* hydroxylated α-Al2O3(0001) (15.3 bridging OH/nm²), ordered monolayer of the aminosilane C10H12F5NSi (O-H* + R-SiMe2(NMe2) → O-SiMe2R* + HNMe2, R = pentafluorophenyl): optB88-vdW on rev-vdW-DF2 geometries (remark: not checked against measurements; a small difference, which magnifies errors; at one density or more, includes a rearrangement of the surface) reaction energy per added molecule (on going from 2.56 to 3.41 per nm², negative if favourable) 4.8 eV
* bare β-Ga2O3(010), reaction Ga(dmae)2* + Hdmae(g) → Ga(dmae)3* + H* (on O) (dmae = 2-dimethylaminoethoxide) at a top Ga atom (originally bonded to 3 O), 1.37 nm² cell: RPBE//r2SCAN+rVV10 (remark: not checked against measurements; a state may be metastable; crowded by its periodic images; the surface is metastable, as it has a lower form) reaction energy of the ligand's uptake 0.78 eV
* interstitial F atom beneath the ScSi(010) surface with Sc termination, axes c < a < b, the most weakly bound atom of an adsorbed layer of 10.3 F atoms/nm² (6 per cell), with the others left on the surface, most stable site up to 2.15 Å deep: RPBE on rescaled rev-vdW-DF2 geometries (remark: the same calculation in rev-vdW-DF2 missed its lab check on pure metals; metastable, as a structure with another adatom moved lies lower) energy relative to F on the surface 1.03 eV
* O vacancy with 2 of its neighboring O swapped for 2 N, near the a-HfO2/a-In2O3 interface, 2.0 Å into the amorphous HfO2 from interface 1: HISS (remark: one site in one model; shallow levels aren't counted; the defect moves or rebonds away from this site; a nearby site is lower; a lower state of another sort isn't counted; includes a wider rearrangement of the stack; a more oxidized form may be more stable) stable charge with the Fermi level at the VBM of amorphous In2O3 6 e